Task: estimate the r2SCAN meta-GGA result for EuRuO4 (space group Pbcn).
Answer: number of electrons in occupied 5d states per Eu atom 1.0, mean energy of the filled europium 5d states measured from the valence band edge -3.63 eV, number of electrons in occupied 4f states per Eu atom 6.3, mean energy of the filled europium 4f states measured from the valence band edge -0.99 eV, number of electrons in occupied 4d states per Ru atom 5.5 and mean energy of the filled ruthenium 4d states measured from the valence band edge -4.30 eV

Q: What does r2SCAN meta-GGA give for Ag2SnV3S6 (space group P-62m)?
A: The number of electrons in occupied 4d states per Ag atom is 9.8, the centroid of the occupied Ag 4d PDOS (EF = 0) is -4.39 eV, the number of electrons in occupied 5s states per Sn atom is 1.7, the centroid of the occupied Sn 5s PDOS (EF = 0) is -6.47 eV, the number of electrons in occupied 5p states per Sn atom is 2.5 and the centroid of the occupied Sn 5p PDOS (EF = 0) is -2.48 eV.

Task: estimate the r2SCAN meta-GGA result for Sc4FePt3 (space group P4/mmm).
Answer: number of electrons in occupied 3d states per Sc atom 1.9, centroid of the occupied Sc 3d PDOS (EF = 0) -2.57 eV, number of electrons in occupied 3d states per Fe atom 6.8, centroid of the occupied Fe 3d PDOS (EF = 0) -1.85 eV, number of electrons in occupied 5d states per Pt atom 9.0 and centroid of the occupied Pt 5d PDOS (EF = 0) -3.87 eV

Q: What does r2SCAN meta-GGA give for indium fluoride (space group Pnma)?
A: The number of electrons in occupied 5s states per In atom is 0.4, the mean energy of the filled indium 5s states measured from the valence band edge is -4.40 eV, the number of electrons in occupied 5p states per In atom is 0.5, the mean energy of the filled indium 5p states measured from the valence band edge is -2.77 eV, the number of electrons in occupied 2p states per F atom is 5.6 and the mean energy of the filled fluorine 2p states measured from the valence band edge is -1.58 eV.

Task: estimate the r2SCAN meta-GGA result for NaBaPdH3 (space group P6_3/mmc).
Answer: number of electrons in occupied 5p states per Ba atom 6.0, mean energy of the filled barium 5p states measured from the valence band edge -13.10 eV, number of electrons in occupied 4d states per Pd atom 9.6, mean energy of the filled palladium 4d states measured from the valence band edge -2.26 eV, number of electrons in occupied 1s states per H atom 1.5 and mean energy of the filled hydrogen 1s states measured from the valence band edge -3.57 eV

Task: estimate the r2SCAN meta-GGA result for Hf2Sn (space group Cmmm).
Answer: number of electrons in occupied 5d states per Hf atom 3.1, centroid of the occupied Hf 5d PDOS (EF = 0) -1.79 eV, number of electrons in occupied 5s states per Sn atom 1.2, centroid of the occupied Sn 5s PDOS (EF = 0) -8.22 eV, number of electrons in occupied 5p states per Sn atom 2.9 and centroid of the occupied Sn 5p PDOS (EF = 0) -3.15 eV

Task: estimate the r2SCAN+rVV10 result for La2SnSe5 (space group Pbam).
Answer: number of electrons in occupied 4p states per Se atom 4.5 and centroid of the occupied Se 4p PDOS (EF = 0) -2.75 eV

Task: estimate the r2SCAN meta-GGA result for Sc2Mg2CuAgAu2 (space group P-4m2).
Answer: number of electrons in occupied 3d states per Sc atom 2.1, centroid of the occupied Sc 3d PDOS (EF = 0) -2.08 eV, number of electrons in occupied 3d states per Cu atom 9.8, centroid of the occupied Cu 3d PDOS (EF = 0) -3.01 eV, number of electrons in occupied 4d states per Ag atom 9.8 and centroid of the occupied Ag 4d PDOS (EF = 0) -5.41 eV

Q: What does r2SCAN meta-GGA give for WPd2Cu (space group R3m)?
A: The number of electrons in occupied 5d states per W atom is 4.9, the centroid of the occupied W 5d PDOS (EF = 0) is -2.99 eV, the number of electrons in occupied 4d states per Pd atom is 9.3, the centroid of the occupied Pd 4d PDOS (EF = 0) is -3.38 eV, the number of electrons in occupied 3d states per Cu atom is 9.8 and the centroid of the occupied Cu 3d PDOS (EF = 0) is -2.34 eV.

Q: What does r2SCAN meta-GGA give for NaTeO2Cl (space group P2_1/m)?
A: The number of electrons in occupied 5s states per Te atom is 1.4, the mean energy of the filled tellurium 5s states measured from the valence band edge is -8.28 eV, the number of electrons in occupied 5p states per Te atom is 1.9, the mean energy of the filled tellurium 5p states measured from the valence band edge is -4.14 eV, the number of electrons in occupied 3p states per Cl atom is 5.7 and the mean energy of the filled chlorine 3p states measured from the valence band edge is -1.08 eV.

Q: What does r2SCAN meta-GGA give for lanthanum borate (space group Ama2)?
A: The number of electrons in occupied 2p states per O atom is 4.8 and the mean energy of the filled oxygen 2p states measured from the valence band edge is -2.57 eV.

Task: estimate the r2SCAN meta-GGA result for TaMn4Ru (space group F-43m).
Answer: number of electrons in occupied 5d states per Ta atom 4.1, centroid of the occupied Ta 5d PDOS (EF = 0) -2.50 eV, number of electrons in occupied 3d states per Mn atom 5.7, centroid of the occupied Mn 3d PDOS (EF = 0) -2.87 eV, number of electrons in occupied 4d states per Ru atom 7.4 and centroid of the occupied Ru 4d PDOS (EF = 0) -2.55 eV

Q: What does r2SCAN+rVV10 give for C10H12N2O3S (space group P-1)?
A: The number of electrons in occupied 2p states per N atom is 3.7, the mean energy of the filled nitrogen 2p states measured from the valence band edge is -5.56 eV, the number of electrons in occupied 3p states per S atom is 1.4 and the mean energy of the filled sulfur 3p states measured from the valence band edge is -7.80 eV.

Task: estimate the r2SCAN meta-GGA result for Ni3Zn2Ga (space group P-3m1).
Answer: number of electrons in occupied 3d states per Ni atom 9.0, centroid of the occupied Ni 3d PDOS (EF = 0) -1.96 eV, number of electrons in occupied 3d states per Zn atom 10, centroid of the occupied Zn 3d PDOS (EF = 0) -7.57 eV, number of electrons in occupied 4s states per Ga atom 1.3 and centroid of the occupied Ga 4s PDOS (EF = 0) -7.70 eV

Task: estimate the r2SCAN+U result for KUO3 (space group Pm-3m).
Answer: number of electrons in occupied 2p states per O atom 4.7 and mean energy of the filled oxygen 2p states measured from the valence band edge -2.77 eV

Task: estimate the r2SCAN meta-GGA result for palmierite-type lead orthovanadate.
Answer: number of electrons in occupied 2p states per O atom 4.8 and mean energy of the filled oxygen 2p states measured from the valence band edge -2.19 eV

Task: estimate the r2SCAN meta-GGA result for Ta11Nb4B20 (space group Immm).
Answer: number of electrons in occupied 5d states per Ta atom 4.0, centroid of the occupied Ta 5d PDOS (EF = 0) -3.86 eV, number of electrons in occupied 4d states per Nb atom 4.1, centroid of the occupied Nb 4d PDOS (EF = 0) -4.42 eV, number of electrons in occupied 2p states per B atom 2.5 and centroid of the occupied B 2p PDOS (EF = 0) -5.63 eV

Q: What does r2SCAN meta-GGA give for PbCeF6 (space group P2/c)?
A: The number of electrons in occupied 4f states per Ce atom is 0.8, the mean energy of the filled cerium 4f states measured from the valence band edge is -2.19 eV, the number of electrons in occupied 2p states per F atom is 5.5 and the mean energy of the filled fluorine 2p states measured from the valence band edge is -2.32 eV.

Task: estimate the r2SCAN+rVV10 result for C15H14BrNO3 (space group P-1).
Answer: number of electrons in occupied 2p states per N atom 3.5, mean energy of the filled nitrogen 2p states measured from the valence band edge -4.02 eV, number of electrons in occupied 4p states per Br atom 5.0 and mean energy of the filled bromine 4p states measured from the valence band edge -3.16 eV

Q: What does r2SCAN meta-GGA give for VFeIrZn (space group F-43m)?
A: The number of electrons in occupied 3d states per Zn atom is 9.9 and the centroid of the occupied Zn 3d PDOS (EF = 0) is -7.43 eV.

Q: What does r2SCAN+U+rVV10 give for NH4CoPO4·H2O (space group Pmn2_1)?
A: The number of electrons in occupied 2p states per N atom is 4.2, the mean energy of the filled nitrogen 2p states measured from the valence band edge is -8.15 eV, the number of electrons in occupied 1s states per H atom is 0.4, the mean energy of the filled hydrogen 1s states measured from the valence band edge is -8.36 eV, the number of electrons in occupied 3d states per Co atom is 7.2 and the mean energy of the filled cobalt 3d states measured from the valence band edge is -2.52 eV.

Q: What does r2SCAN meta-GGA give for Fr2In3 (space group I4/mmm)?
A: The number of electrons in occupied 5s states per In atom is 1.2, the centroid of the occupied In 5s PDOS (EF = 0) is -5.18 eV, the number of electrons in occupied 5p states per In atom is 2.2 and the centroid of the occupied In 5p PDOS (EF = 0) is -2.24 eV.

Q: What does r2SCAN+rVV10 give for C11H11Cl4N3OPd (space group P-1)?
A: The number of electrons in occupied 4d states per Pd atom is 8.8, the mean energy of the filled palladium 4d states measured from the valence band edge is -1.42 eV, the number of electrons in occupied 2p states per C atom is 2.5, the mean energy of the filled carbon 2p states measured from the valence band edge is -5.66 eV, the number of electrons in occupied 2p states per O atom is 4.6 and the mean energy of the filled oxygen 2p states measured from the valence band edge is -3.70 eV.

Task: estimate the r2SCAN meta-GGA result for SrSc2Si3O10 (space group P2_1/m).
Answer: number of electrons in occupied 3d states per Sc atom 1.1, mean energy of the filled scandium 3d states measured from the valence band edge -2.76 eV, number of electrons in occupied 3p states per Si atom 0.9, mean energy of the filled silicon 3p states measured from the valence band edge -4.12 eV, number of electrons in occupied 2p states per O atom 5.1 and mean energy of the filled oxygen 2p states measured from the valence band edge -2.42 eV

Task: estimate the r2SCAN meta-GGA result for ZrRu6P4 (space group P-6m2).
Answer: number of electrons in occupied 4d states per Zr atom 2.9, centroid of the occupied Zr 4d PDOS (EF = 0) -3.04 eV, number of electrons in occupied 4d states per Ru atom 7.3, centroid of the occupied Ru 4d PDOS (EF = 0) -3.04 eV, number of electrons in occupied 3p states per P atom 3.4 and centroid of the occupied P 3p PDOS (EF = 0) -5.44 eV

Task: estimate the r2SCAN meta-GGA result for Ba2GaGe3 (space group Fmmm).
Answer: number of electrons in occupied 4s states per Ge atom 1.4, centroid of the occupied Ge 4s PDOS (EF = 0) -8.77 eV, number of electrons in occupied 4p states per Ge atom 3.2 and centroid of the occupied Ge 4p PDOS (EF = 0) -2.92 eV

Q: What does r2SCAN meta-GGA give for LiBaPd2Ge2 (space group P-3m1)?
A: The number of electrons in occupied 5p states per Ba atom is 6.0, the centroid of the occupied Ba 5p PDOS (EF = 0) is -13.76 eV, the number of electrons in occupied 4d states per Pd atom is 9.3, the centroid of the occupied Pd 4d PDOS (EF = 0) is -3.50 eV, the number of electrons in occupied 4s states per Ge atom is 1.6 and the centroid of the occupied Ge 4s PDOS (EF = 0) is -8.55 eV.

Q: What does r2SCAN meta-GGA give for PaPdSi (space group P3m1)?
A: The number of electrons in occupied 3p states per Si atom is 2.7 and the centroid of the occupied Si 3p PDOS (EF = 0) is -2.88 eV.

Task: estimate the r2SCAN meta-GGA result for Y4Mg3Cu (space group P4/mmm).
Answer: number of electrons in occupied 4d states per Y atom 2.4, centroid of the occupied Y 4d PDOS (EF = 0) -1.29 eV, number of electrons in occupied 3d states per Cu atom 9.7 and centroid of the occupied Cu 3d PDOS (EF = 0) -3.08 eV

Q: What does r2SCAN meta-GGA give for Co4Be3B (space group P4/mmm)?
A: The number of electrons in occupied 3d states per Co atom is 7.9, the centroid of the occupied Co 3d PDOS (EF = 0) is -1.88 eV, the number of electrons in occupied 2p states per B atom is 2.5 and the centroid of the occupied B 2p PDOS (EF = 0) is -4.98 eV.

Task: estimate the r2SCAN meta-GGA result for Zr2AuIn (space group P4/mmm).
Answer: number of electrons in occupied 4d states per Zr atom 3.1, centroid of the occupied Zr 4d PDOS (EF = 0) -1.85 eV, number of electrons in occupied 5d states per Au atom 9.5, centroid of the occupied Au 5d PDOS (EF = 0) -5.22 eV, number of electrons in occupied 5s states per In atom 1.1 and centroid of the occupied In 5s PDOS (EF = 0) -6.15 eV

Q: What does r2SCAN meta-GGA give for RuPd2Al3 (space group P4/mmm)?
A: The number of electrons in occupied 4d states per Ru atom is 7.7, the centroid of the occupied Ru 4d PDOS (EF = 0) is -2.63 eV, the number of electrons in occupied 4d states per Pd atom is 9.3, the centroid of the occupied Pd 4d PDOS (EF = 0) is -4.29 eV, the number of electrons in occupied 3p states per Al atom is 2.1 and the centroid of the occupied Al 3p PDOS (EF = 0) is -4.41 eV.